Relaxed structures from a DFT study of the Pd vacancy on Si-terminated MnP-type PdSi(100)

They can include metastable forms and reference structures, such as a clean host or a free molecule. Learned potentials proposed many of the starting structures, and made any amorphous part.

A slab (Pd63Si56), relaxed in r2SCAN with the first 56 atoms held:
119
Lattice="13.8002 0 0 6.9001 12.2611 0 0 0 24" pbc="T T F"
Pd 4.313 1.894 6.533
Pd 7.763 1.894 6.533
Pd 11.213 1.894 6.533
Pd 14.663 1.894 6.533
Pd 2.587 4.237 6.5
Pd 6.038 4.237 6.5
Pd 9.488 4.237 6.5
Pd 12.938 4.237 6.5
Pd 7.763 8.024 6.533
Pd 11.213 8.024 6.533
Pd 14.663 8.024 6.533
Pd 18.113 8.024 6.533
Pd 6.038 10.367 6.5
Pd 9.488 10.367 6.5
Pd 12.938 10.367 6.5
Pd 16.388 10.367 6.5
Si 4.313 5.688 7.499
Si 7.763 5.688 7.499
Si 11.213 5.688 7.499
Si 14.663 5.688 7.499
Si 7.763 11.818 7.499
Si 11.213 11.818 7.499
Si 14.663 11.818 7.499
Si 18.113 11.818 7.499
Si 2.587 2.622 8.326
Si 6.038 2.622 8.326
Si 9.488 2.622 8.326
Si 12.938 2.622 8.326
Si 6.038 8.753 8.326
Si 9.488 8.753 8.326
Si 12.938 8.753 8.326
Si 16.388 8.753 8.326
Pd 0.863 1.171 9.325
Pd 4.313 1.171 9.325
Pd 7.763 1.171 9.325
Pd 11.213 1.171 9.325
Pd 6.038 4.959 9.292
Pd 9.488 4.959 9.292
Pd 12.938 4.959 9.292
Pd 16.388 4.959 9.292
Pd 4.313 7.302 9.325
Pd 7.763 7.302 9.325
Pd 11.213 7.302 9.325
Pd 14.663 7.302 9.325
Pd 9.488 11.09 9.292
Pd 12.938 11.09 9.292
Pd 16.388 11.09 9.292
Pd 19.838 11.09 9.292
Si 4.313 3.508 10.29
Si 7.763 3.508 10.29
Si 11.213 3.508 10.29
Si 14.663 3.508 10.29
Si 7.763 9.639 10.29
Si 11.213 9.639 10.29
Si 14.663 9.639 10.29
Si 18.113 9.639 10.29
Si 6.067 0.411 11.139
Si 16.406 6.58 11.145
Si 9.491 0.441 11.178
Si 12.943 0.416 11.174
Si 2.561 0.457 11.161
Si 6.043 6.549 11.165
Si 9.479 6.519 11.193
Si 12.937 6.535 11.16
Pd 12.881 4.2 12.033
Pd 16.366 10.374 12.041
Pd 4.365 1.838 12.126
Pd 7.753 1.865 12.086
Pd 11.228 1.855 12.1
Pd 14.622 1.916 12.088
Pd 6 4.207 12.076
Pd 9.448 4.184 12.104
Pd 2.563 4.276 12.128
Pd 7.753 7.989 12.1
Pd 11.216 7.986 12.094
Pd 14.664 8.027 12.102
Pd 18.141 8.077 12.086
Pd 9.473 10.318 12.058
Pd 12.972 10.315 12.063
Pd 6.093 10.375 12.107
Si 11.237 11.771 12.943
Si 4.302 5.791 13.025
Si 11.209 5.625 13.135
Si 14.646 5.745 13.088
Si 7.7 5.648 13.222
Si 14.602 11.83 13.176
Si 18.103 11.786 13.168
Si 7.861 11.851 13.156
Si 9.402 2.539 14.038
Si 9.576 8.676 13.972
Si 13.055 8.659 14.037
Si 6.083 8.777 14.04
Si 16.303 8.946 13.959
Si 13.096 2.416 14.095
Si 5.711 2.69 14.094
Si 15.236 3.628 14.292
Pd 13.04 4.857 14.742
Pd 1.44 1.254 14.755
Pd 7.535 1.323 14.846
Pd 5.814 5.045 14.807
Pd 17.983 7.543 14.838
Si 4.12 0.944 14.859
Pd 11.195 1.21 14.871
Pd 9.496 4.917 14.854
Pd 11.274 7.266 14.874
Pd 14.956 7.273 14.927
Pd 7.82 7.39 14.894
Pd 9.738 11.014 14.859
Pd 12.729 11.131 14.857
Pd 19.987 11.132 14.872
Pd 16.272 11.178 14.885
Pd 3.549 3.272 15.189
Si 16.805 5.564 15.415
Si 11.283 3.487 15.643
Si 7.584 3.647 15.622
Si 18.133 9.845 15.727
Si 7.903 9.672 15.758
Si 14.546 9.662 15.831
Si 11.326 9.429 15.886

A slab (Pd63Si56), relaxed in r2SCAN with the first 56 atoms held:
119
Lattice="13.8002 0 0 6.9001 12.2611 0 0 0 24" pbc="T T F"
Pd 4.313 1.894 6.533
Pd 7.763 1.894 6.533
Pd 11.213 1.894 6.533
Pd 14.663 1.894 6.533
Pd 2.587 4.237 6.5
Pd 6.038 4.237 6.5
Pd 9.488 4.237 6.5
Pd 12.938 4.237 6.5
Pd 7.763 8.024 6.533
Pd 11.213 8.024 6.533
Pd 14.663 8.024 6.533
Pd 18.113 8.024 6.533
Pd 6.038 10.367 6.5
Pd 9.488 10.367 6.5
Pd 12.938 10.367 6.5
Pd 16.388 10.367 6.5
Si 4.313 5.688 7.499
Si 7.763 5.688 7.499
Si 11.213 5.688 7.499
Si 14.663 5.688 7.499
Si 7.763 11.818 7.499
Si 11.213 11.818 7.499
Si 14.663 11.818 7.499
Si 18.113 11.818 7.499
Si 2.587 2.622 8.326
Si 6.038 2.622 8.326
Si 9.488 2.622 8.326
Si 12.938 2.622 8.326
Si 6.038 8.753 8.326
Si 9.488 8.753 8.326
Si 12.938 8.753 8.326
Si 16.388 8.753 8.326
Pd 0.863 1.171 9.325
Pd 4.313 1.171 9.325
Pd 7.763 1.171 9.325
Pd 11.213 1.171 9.325
Pd 6.038 4.959 9.292
Pd 9.488 4.959 9.292
Pd 12.938 4.959 9.292
Pd 16.388 4.959 9.292
Pd 4.313 7.302 9.325
Pd 7.763 7.302 9.325
Pd 11.213 7.302 9.325
Pd 14.663 7.302 9.325
Pd 9.488 11.09 9.292
Pd 12.938 11.09 9.292
Pd 16.388 11.09 9.292
Pd 19.838 11.09 9.292
Si 4.313 3.508 10.29
Si 7.763 3.508 10.29
Si 11.213 3.508 10.29
Si 14.663 3.508 10.29
Si 7.763 9.639 10.29
Si 11.213 9.639 10.29
Si 14.663 9.639 10.29
Si 18.113 9.639 10.29
Si 6.04 0.41 11.181
Si 9.488 0.42 11.163
Si 12.935 0.411 11.181
Si 2.587 0.45 11.181
Si 6.053 6.541 11.16
Si 9.488 6.539 11.176
Si 12.922 6.541 11.16
Si 16.388 6.549 11.164
Pd 2.588 4.2 12.039
Pd 16.388 10.349 12.039
Pd 4.355 1.904 12.072
Pd 7.776 1.874 12.089
Pd 11.199 1.874 12.089
Pd 14.62 1.904 12.073
Pd 6.086 4.214 12.092
Pd 9.488 4.197 12.093
Pd 12.888 4.214 12.091
Pd 7.757 8.004 12.095
Pd 11.218 8.005 12.095
Pd 14.644 8.006 12.099
Pd 18.131 8.006 12.099
Pd 6.057 10.344 12.09
Pd 12.919 10.345 12.09
Pd 9.486 10.366 12.085
Si 4.306 5.64 13.053
Si 14.669 5.64 13.052
Si 18.113 11.812 13.149
Si 7.8 5.682 13.167
Si 11.175 5.683 13.167
Si 14.664 11.811 13.152
Si 7.758 11.861 13.197
Si 11.216 11.861 13.196
Si 16.389 8.8 13.924
Si 5.913 2.625 14.016
Si 9.488 2.58 14.015
Si 13.063 2.627 14.017
Si 5.988 8.687 14.023
Si 12.986 8.688 14.023
Si 9.487 8.755 13.976
Si 2.589 3.079 14.197
Pd 1.056 1.306 14.802
Pd 4.12 1.304 14.802
Pd 7.691 1.268 14.859
Pd 11.285 1.27 14.86
Pd 9.487 4.943 14.893
Pd 6.066 4.976 14.851
Pd 12.91 4.977 14.852
Pd 4.167 7.28 14.854
Pd 14.808 7.281 14.852
Pd 7.794 7.396 14.886
Pd 11.18 7.396 14.886
Pd 12.969 11.047 14.882
Pd 19.803 11.047 14.883
Pd 9.487 11.067 14.888
Pd 16.392 11.067 14.866
Si 3.764 4.919 15.555
Si 15.209 4.928 15.564
Si 7.732 3.502 15.74
Si 11.243 3.503 15.74
Si 7.75 9.647 15.77
Si 11.222 9.646 15.771
Si 14.69 9.579 15.796
Si 18.087 9.575 15.801

A slab (Pd63Si56), relaxed in r2SCAN with the first 56 atoms held:
119
Lattice="13.8002 0 0 6.9001 12.2611 0 0 0 24" pbc="T T F"
Pd 4.313 1.894 6.533
Pd 7.763 1.894 6.533
Pd 11.213 1.894 6.533
Pd 14.663 1.894 6.533
Pd 2.587 4.237 6.5
Pd 6.038 4.237 6.5
Pd 9.488 4.237 6.5
Pd 12.938 4.237 6.5
Pd 7.763 8.024 6.533
Pd 11.213 8.024 6.533
Pd 14.663 8.024 6.533
Pd 18.113 8.024 6.533
Pd 6.038 10.367 6.5
Pd 9.488 10.367 6.5
Pd 12.938 10.367 6.5
Pd 16.388 10.367 6.5
Si 4.313 5.688 7.499
Si 7.763 5.688 7.499
Si 11.213 5.688 7.499
Si 14.663 5.688 7.499
Si 7.763 11.818 7.499
Si 11.213 11.818 7.499
Si 14.663 11.818 7.499
Si 18.113 11.818 7.499
Si 2.587 2.622 8.326
Si 6.038 2.622 8.326
Si 9.488 2.622 8.326
Si 12.938 2.622 8.326
Si 6.038 8.753 8.326
Si 9.488 8.753 8.326
Si 12.938 8.753 8.326
Si 16.388 8.753 8.326
Pd 0.863 1.171 9.325
Pd 4.313 1.171 9.325
Pd 7.763 1.171 9.325
Pd 11.213 1.171 9.325
Pd 6.038 4.959 9.292
Pd 9.488 4.959 9.292
Pd 12.938 4.959 9.292
Pd 16.388 4.959 9.292
Pd 4.313 7.302 9.325
Pd 7.763 7.302 9.325
Pd 11.213 7.302 9.325
Pd 14.663 7.302 9.325
Pd 9.488 11.09 9.292
Pd 12.938 11.09 9.292
Pd 16.388 11.09 9.292
Pd 19.838 11.09 9.292
Si 4.313 3.508 10.29
Si 7.763 3.508 10.29
Si 11.213 3.508 10.29
Si 14.663 3.508 10.29
Si 7.763 9.639 10.29
Si 11.213 9.639 10.29
Si 14.663 9.639 10.29
Si 18.113 9.639 10.29
Si 12.911 6.534 11.145
Si 6.069 6.579 11.133
Si 2.6 0.417 11.175
Si 6.022 0.405 11.186
Si 9.499 0.406 11.167
Si 12.943 0.425 11.176
Si 9.499 6.53 11.172
Si 16.396 6.581 11.161
Pd 6.033 4.218 11.984
Pd 4.302 1.887 12.098
Pd 7.778 1.881 12.079
Pd 11.203 1.853 12.087
Pd 14.69 1.909 12.075
Pd 9.524 4.179 12.098
Pd 12.856 4.184 12.056
Pd 11.219 7.958 12.097
Pd 14.602 7.995 12.08
Pd 18.121 7.986 12.125
Pd 7.801 8.061 12.066
Pd 12.923 10.322 12.103
Pd 5.983 10.364 12.085
Pd 9.593 10.37 12.101
Pd 16.423 10.392 12.089
Pd 2.665 4.271 12.173
Si 14.62 5.685 12.921
Si 7.816 5.75 13.021
Si 7.783 11.796 13.109
Si 14.662 11.833 13.071
Si 4.412 5.737 13.209
Si 18.07 11.825 13.241
Si 11.14 5.599 13.288
Si 11.315 11.837 13.267
Si 6.024 2.699 13.898
Si 2.515 2.531 14.027
Si 13.047 2.641 13.982
Si 13.113 8.56 14.046
Si 5.899 8.737 14.008
Si 9.538 8.733 13.98
Si 9.42 2.562 14.07
Si 17.336 7.875 14.497
Pd 6.282 5.074 14.696
Pd 0.809 1.097 14.84
Pd 13.092 4.953 14.77
Pd 15.019 7.206 14.824
Pd 7.734 7.471 14.818
Pd 7.618 1.259 14.883
Pd 4.362 1.364 14.912
Pd 11.305 1.355 14.87
Pd 9.204 4.887 14.89
Pd 11.236 7.365 14.881
Pd 13.164 10.949 14.866
Pd 9.53 11.063 14.879
Pd 19.885 11.057 14.875
Pd 16.229 11.285 14.861
Si 15.532 4.606 15
Pd 3.713 5.685 15.515
Si 11.182 3.748 15.626
Si 14.979 9.456 15.59
Si 17.956 9.896 15.643
Si 11.328 9.664 15.694
Si 7.802 9.647 15.76
Si 7.459 3.402 15.989
Si 4.89 3.506 16.061

A slab (Pd63Si56), relaxed in r2SCAN with the first 56 atoms held:
119
Lattice="13.8002 0 0 6.9001 12.2611 0 0 0 24" pbc="T T F"
Pd 4.313 1.894 6.533
Pd 7.763 1.894 6.533
Pd 11.213 1.894 6.533
Pd 14.663 1.894 6.533
Pd 2.587 4.237 6.5
Pd 6.038 4.237 6.5
Pd 9.488 4.237 6.5
Pd 12.938 4.237 6.5
Pd 7.763 8.024 6.533
Pd 11.213 8.024 6.533
Pd 14.663 8.024 6.533
Pd 18.113 8.024 6.533
Pd 6.038 10.367 6.5
Pd 9.488 10.367 6.5
Pd 12.938 10.367 6.5
Pd 16.388 10.367 6.5
Si 4.313 5.688 7.499
Si 7.763 5.688 7.499
Si 11.213 5.688 7.499
Si 14.663 5.688 7.499
Si 7.763 11.818 7.499
Si 11.213 11.818 7.499
Si 14.663 11.818 7.499
Si 18.113 11.818 7.499
Si 2.587 2.622 8.326
Si 6.038 2.622 8.326
Si 9.488 2.622 8.326
Si 12.938 2.622 8.326
Si 6.038 8.753 8.326
Si 9.488 8.753 8.326
Si 12.938 8.753 8.326
Si 16.388 8.753 8.326
Pd 0.863 1.171 9.325
Pd 4.313 1.171 9.325
Pd 7.763 1.171 9.325
Pd 11.213 1.171 9.325
Pd 6.038 4.959 9.292
Pd 9.488 4.959 9.292
Pd 12.938 4.959 9.292
Pd 16.388 4.959 9.292
Pd 4.313 7.302 9.325
Pd 7.763 7.302 9.325
Pd 11.213 7.302 9.325
Pd 14.663 7.302 9.325
Pd 9.488 11.09 9.292
Pd 12.938 11.09 9.292
Pd 16.388 11.09 9.292
Pd 19.838 11.09 9.292
Si 4.313 3.508 10.29
Si 7.763 3.508 10.29
Si 11.213 3.508 10.29
Si 14.663 3.508 10.29
Si 7.763 9.639 10.29
Si 11.213 9.639 10.29
Si 14.663 9.639 10.29
Si 18.113 9.639 10.29
Si 2.58 0.426 11.174
Si 6.025 0.417 11.169
Si 9.501 0.417 11.169
Si 12.945 0.426 11.174
Si 6.038 6.522 11.177
Si 9.487 6.522 11.177
Si 12.945 6.547 11.172
Si 16.38 6.547 11.172
Pd 4.325 1.875 12.072
Pd 7.763 1.858 12.072
Pd 11.201 1.875 12.072
Pd 14.663 1.894 12.093
Pd 2.54 4.224 12.121
Pd 6.066 4.182 12.091
Pd 9.459 4.182 12.092
Pd 12.985 4.224 12.121
Pd 7.763 7.973 12.095
Pd 11.208 8.022 12.08
Pd 14.663 8.026 12.097
Pd 18.117 8.022 12.08
Pd 6.082 10.334 12.06
Pd 9.443 10.334 12.059
Pd 12.905 10.353 12.075
Pd 16.42 10.353 12.075
Si 4.339 5.723 13.062
Si 11.186 5.723 13.062
Si 14.663 11.823 13.126
Si 7.762 5.606 13.242
Si 14.663 5.693 13.19
Si 11.143 11.808 13.153
Si 18.183 11.809 13.153
Si 7.763 11.957 13.174
Si 5.923 2.519 14.002
Si 9.602 2.519 14.003
Si 6.091 8.741 13.97
Si 9.434 8.74 13.97
Si 12.928 8.793 13.989
Si 16.398 8.793 13.988
Si 2.108 2.689 14.227
Si 13.418 2.69 14.227
Pd 4.044 1.261 14.816
Pd 7.762 1.3 14.843
Pd 11.482 1.262 14.816
Pd 9.345 11.068 14.837
Pd 12.929 11.137 14.843
Pd 16.396 11.136 14.844
Pd 19.98 11.068 14.837
Pd 5.857 4.901 14.85
Pd 9.668 4.901 14.85
Pd 12.714 5.056 14.878
Pd 16.612 5.055 14.877
Pd 7.763 7.32 14.894
Pd 14.664 7.403 14.884
Pd 4.338 7.47 14.865
Pd 11.187 7.47 14.865
Si 7.762 3.638 15.595
Si 11.155 9.746 15.732
Si 18.171 9.746 15.733
Si 4.194 3.392 15.789
Si 11.331 3.393 15.788
Si 7.763 9.544 15.848
Si 14.663 9.704 15.773
Si 14.663 5.308 16.105

A slab (Pd63Si56), relaxed in r2SCAN with the first 56 atoms held:
119
Lattice="13.8002 0 0 6.9001 12.2611 0 0 0 24" pbc="T T F"
Pd 4.313 1.894 6.533
Pd 7.763 1.894 6.533
Pd 11.213 1.894 6.533
Pd 14.663 1.894 6.533
Pd 2.587 4.237 6.5
Pd 6.038 4.237 6.5
Pd 9.488 4.237 6.5
Pd 12.938 4.237 6.5
Pd 7.763 8.024 6.533
Pd 11.213 8.024 6.533
Pd 14.663 8.024 6.533
Pd 18.113 8.024 6.533
Pd 6.038 10.367 6.5
Pd 9.488 10.367 6.5
Pd 12.938 10.367 6.5
Pd 16.388 10.367 6.5
Si 4.313 5.688 7.499
Si 7.763 5.688 7.499
Si 11.213 5.688 7.499
Si 14.663 5.688 7.499
Si 7.763 11.818 7.499
Si 11.213 11.818 7.499
Si 14.663 11.818 7.499
Si 18.113 11.818 7.499
Si 2.587 2.622 8.326
Si 6.038 2.622 8.326
Si 9.488 2.622 8.326
Si 12.938 2.622 8.326
Si 6.038 8.753 8.326
Si 9.488 8.753 8.326
Si 12.938 8.753 8.326
Si 16.388 8.753 8.326
Pd 0.863 1.171 9.325
Pd 4.313 1.171 9.325
Pd 7.763 1.171 9.325
Pd 11.213 1.171 9.325
Pd 6.038 4.959 9.292
Pd 9.488 4.959 9.292
Pd 12.938 4.959 9.292
Pd 16.388 4.959 9.292
Pd 4.313 7.302 9.325
Pd 7.763 7.302 9.325
Pd 11.213 7.302 9.325
Pd 14.663 7.302 9.325
Pd 9.488 11.09 9.292
Pd 12.938 11.09 9.292
Pd 16.388 11.09 9.292
Pd 19.838 11.09 9.292
Si 4.313 3.508 10.29
Si 7.763 3.508 10.29
Si 11.213 3.508 10.29
Si 14.663 3.508 10.29
Si 7.763 9.639 10.29
Si 11.213 9.639 10.29
Si 14.663 9.639 10.29
Si 18.113 9.639 10.29
Si 2.596 0.426 11.174
Si 6.03 0.426 11.173
Si 9.475 0.417 11.169
Si 12.951 0.416 11.169
Si 6.03 6.547 11.172
Si 9.487 6.521 11.177
Si 12.938 6.522 11.178
Si 16.395 6.546 11.172
Pd 4.314 1.894 12.093
Pd 7.774 1.875 12.072
Pd 11.213 1.858 12.072
Pd 14.65 1.875 12.072
Pd 2.635 4.223 12.12
Pd 5.989 4.224 12.12
Pd 9.515 4.182 12.092
Pd 12.91 4.182 12.092
Pd 7.768 8.022 12.081
Pd 11.212 7.972 12.095
Pd 14.659 8.022 12.08
Pd 18.112 8.026 12.097
Pd 9.533 10.334 12.06
Pd 12.892 10.333 12.06
Pd 6.069 10.353 12.074
Pd 16.355 10.354 12.075
Si 7.788 5.722 13.062
Si 14.636 5.723 13.062
Si 18.113 11.823 13.127
Si 11.213 5.604 13.242
Si 4.312 5.693 13.192
Si 7.834 11.807 13.151
Si 14.591 11.808 13.152
Si 11.211 11.957 13.174
Si 9.373 2.518 14.003
Si 13.052 2.52 14.003
Si 9.542 8.739 13.97
Si 12.882 8.739 13.97
Si 6.047 8.793 13.988
Si 16.377 8.794 13.989
Si 3.066 2.69 14.224
Si 5.558 2.692 14.229
Pd 1.131 1.261 14.815
Pd 7.492 1.261 14.816
Pd 11.213 1.3 14.843
Pd 9.63 11.067 14.838
Pd 12.793 11.067 14.837
Pd 16.375 11.137 14.844
Pd 19.85 11.136 14.843
Pd 9.306 4.899 14.85
Pd 13.12 4.899 14.852
Pd 6.261 5.057 14.879
Pd 16.165 5.057 14.878
Pd 11.213 7.318 14.894
Pd 4.311 7.405 14.885
Pd 7.788 7.47 14.865
Pd 14.636 7.47 14.865
Si 11.212 3.639 15.595
Si 7.821 9.743 15.734
Si 14.601 9.745 15.733
Si 7.642 3.392 15.789
Si 14.786 3.391 15.789
Si 11.212 9.541 15.85
Si 18.113 9.707 15.772
Si 4.312 5.314 16.11

A slab (Pd63Si56), relaxed in r2SCAN with the first 56 atoms held:
119
Lattice="13.8002 0 0 6.9001 12.2611 0 0 0 24" pbc="T T F"
Pd 4.313 1.894 6.533
Pd 7.763 1.894 6.533
Pd 11.213 1.894 6.533
Pd 14.663 1.894 6.533
Pd 2.587 4.237 6.5
Pd 6.038 4.237 6.5
Pd 9.488 4.237 6.5
Pd 12.938 4.237 6.5
Pd 7.763 8.024 6.533
Pd 11.213 8.024 6.533
Pd 14.663 8.024 6.533
Pd 18.113 8.024 6.533
Pd 6.038 10.367 6.5
Pd 9.488 10.367 6.5
Pd 12.938 10.367 6.5
Pd 16.388 10.367 6.5
Si 4.313 5.688 7.499
Si 7.763 5.688 7.499
Si 11.213 5.688 7.499
Si 14.663 5.688 7.499
Si 7.763 11.818 7.499
Si 11.213 11.818 7.499
Si 14.663 11.818 7.499
Si 18.113 11.818 7.499
Si 2.587 2.622 8.326
Si 6.038 2.622 8.326
Si 9.488 2.622 8.326
Si 12.938 2.622 8.326
Si 6.038 8.753 8.326
Si 9.488 8.753 8.326
Si 12.938 8.753 8.326
Si 16.388 8.753 8.326
Pd 0.863 1.171 9.325
Pd 4.313 1.171 9.325
Pd 7.763 1.171 9.325
Pd 11.213 1.171 9.325
Pd 6.038 4.959 9.292
Pd 9.488 4.959 9.292
Pd 12.938 4.959 9.292
Pd 16.388 4.959 9.292
Pd 4.313 7.302 9.325
Pd 7.763 7.302 9.325
Pd 11.213 7.302 9.325
Pd 14.663 7.302 9.325
Pd 9.488 11.09 9.292
Pd 12.938 11.09 9.292
Pd 16.388 11.09 9.292
Pd 19.838 11.09 9.292
Si 4.313 3.508 10.29
Si 7.763 3.508 10.29
Si 11.213 3.508 10.29
Si 14.663 3.508 10.29
Si 7.763 9.639 10.29
Si 11.213 9.639 10.29
Si 14.663 9.639 10.29
Si 18.113 9.639 10.29
Si 12.918 6.554 11.143
Si 2.585 0.421 11.183
Si 6.03 0.416 11.181
Si 9.468 0.411 11.169
Si 12.959 0.421 11.174
Si 6.055 6.539 11.15
Si 9.491 6.535 11.171
Si 16.424 6.58 11.16
Pd 4.309 1.914 12.088
Pd 7.755 1.877 12.094
Pd 11.207 1.864 12.077
Pd 14.67 1.904 12.102
Pd 2.615 4.244 12.104
Pd 6.049 4.201 12.084
Pd 9.521 4.182 12.075
Pd 12.866 4.198 12.059
Pd 7.753 8.012 12.077
Pd 11.201 8.005 12.081
Pd 14.679 7.989 12.12
Pd 18.188 7.997 12.078
Pd 9.457 10.349 12.081
Pd 12.986 10.336 12.08
Pd 6.038 10.355 12.093
Pd 16.364 10.392 12.096
Si 14.599 5.707 13.007
Si 4.356 5.663 13.1
Si 7.816 5.723 13.072
Si 11.233 11.83 13.111
Si 18.091 11.855 13.1
Si 11.179 5.633 13.216
Si 7.744 11.806 13.212
Si 14.686 11.793 13.213
Si 9.422 2.592 14.009
Si 13.014 2.628 13.991
Si 5.931 2.683 14.049
Si 13.059 8.631 13.994
Si 5.922 8.695 13.99
Si 9.502 8.728 13.973
Si 2.641 2.749 14.091
Si 15.493 7.674 14.474
Pd 4.277 1.205 14.817
Pd 13.052 4.959 14.827
Pd 4.123 7.294 14.837
Pd 11.238 7.354 14.843
Pd 0.942 1.245 14.886
Pd 7.644 1.246 14.877
Pd 11.248 1.366 14.864
Pd 6.277 4.989 14.868
Pd 9.328 4.964 14.876
Pd 15.987 5.172 14.93
Pd 7.744 7.461 14.858
Pd 12.859 10.99 14.856
Pd 9.571 11.052 14.87
Pd 19.664 11.056 14.862
Pd 16.528 11.272 14.876
Si 14.837 9.785 15.504
Si 17.905 9.548 15.617
Si 11.201 3.668 15.695
Si 7.708 9.748 15.678
Si 11.204 9.541 15.797
Si 7.776 3.411 15.898
Si 14.63 3.427 15.913
Si 4.271 5.128 15.973

A slab (Pd63Si56), relaxed in r2SCAN with the first 56 atoms held:
119
Lattice="13.8002 0 0 6.9001 12.2611 0 0 0 24" pbc="T T F"
Pd 4.313 1.894 6.533
Pd 7.763 1.894 6.533
Pd 11.213 1.894 6.533
Pd 14.663 1.894 6.533
Pd 2.587 4.237 6.5
Pd 6.038 4.237 6.5
Pd 9.488 4.237 6.5
Pd 12.938 4.237 6.5
Pd 7.763 8.024 6.533
Pd 11.213 8.024 6.533
Pd 14.663 8.024 6.533
Pd 18.113 8.024 6.533
Pd 6.038 10.367 6.5
Pd 9.488 10.367 6.5
Pd 12.938 10.367 6.5
Pd 16.388 10.367 6.5
Si 4.313 5.688 7.499
Si 7.763 5.688 7.499
Si 11.213 5.688 7.499
Si 14.663 5.688 7.499
Si 7.763 11.818 7.499
Si 11.213 11.818 7.499
Si 14.663 11.818 7.499
Si 18.113 11.818 7.499
Si 2.587 2.622 8.326
Si 6.038 2.622 8.326
Si 9.488 2.622 8.326
Si 12.938 2.622 8.326
Si 6.038 8.753 8.326
Si 9.488 8.753 8.326
Si 12.938 8.753 8.326
Si 16.388 8.753 8.326
Pd 0.863 1.171 9.325
Pd 4.313 1.171 9.325
Pd 7.763 1.171 9.325
Pd 11.213 1.171 9.325
Pd 6.038 4.959 9.292
Pd 9.488 4.959 9.292
Pd 12.938 4.959 9.292
Pd 16.388 4.959 9.292
Pd 4.313 7.302 9.325
Pd 7.763 7.302 9.325
Pd 11.213 7.302 9.325
Pd 14.663 7.302 9.325
Pd 9.488 11.09 9.292
Pd 12.938 11.09 9.292
Pd 16.388 11.09 9.292
Pd 19.838 11.09 9.292
Si 4.313 3.508 10.29
Si 7.763 3.508 10.29
Si 11.213 3.508 10.29
Si 14.663 3.508 10.29
Si 7.763 9.639 10.29
Si 11.213 9.639 10.29
Si 14.663 9.639 10.29
Si 18.113 9.639 10.29
Si 16.388 6.574 11.142
Si 2.587 0.402 11.176
Si 6.051 0.415 11.174
Si 9.487 0.412 11.177
Si 12.923 0.414 11.174
Si 6.035 6.532 11.186
Si 9.488 6.53 11.185
Si 12.94 6.531 11.186
Pd 2.587 4.263 12.024
Pd 4.325 1.886 12.069
Pd 7.779 1.88 12.085
Pd 11.196 1.878 12.086
Pd 14.648 1.886 12.069
Pd 6.052 4.196 12.097
Pd 9.489 4.212 12.107
Pd 12.923 4.195 12.097
Pd 7.765 8 12.095
Pd 11.21 8 12.095
Pd 14.666 8.023 12.088
Pd 18.109 8.023 12.088
Pd 6.048 10.35 12.084
Pd 9.489 10.33 12.093
Pd 12.926 10.35 12.082
Pd 16.387 10.351 12.087
Si 4.277 5.685 13.121
Si 14.696 5.683 13.122
Si 7.718 5.652 13.196
Si 11.258 5.654 13.195
Si 7.787 11.839 13.179
Si 11.191 11.841 13.18
Si 14.649 11.829 13.174
Si 18.122 11.826 13.176
Si 2.587 2.673 13.833
Si 5.93 2.588 14.008
Si 9.487 2.605 14.032
Si 13.044 2.585 14.008
Si 9.491 8.679 14.014
Si 6.051 8.762 13.979
Si 12.924 8.763 13.977
Si 16.385 8.764 13.996
Pd 0.984 1.292 14.901
Pd 4.191 1.295 14.902
Pd 7.708 1.301 14.876
Pd 11.264 1.299 14.876
Pd 5.759 4.898 14.889
Pd 13.212 4.896 14.889
Pd 9.49 4.966 14.87
Pd 4.34 7.413 14.853
Pd 7.721 7.359 14.892
Pd 11.257 7.357 14.895
Pd 14.631 7.411 14.852
Pd 9.492 11.025 14.9
Pd 12.896 11.088 14.887
Pd 16.382 11.103 14.881
Pd 19.88 11.087 14.885
Si 7.66 3.618 15.68
Si 11.315 3.611 15.681
Si 3.771 3.688 15.732
Si 15.201 3.687 15.732
Si 7.766 9.609 15.821
Si 11.215 9.606 15.825
Si 14.647 9.665 15.795
Si 18.122 9.672 15.789
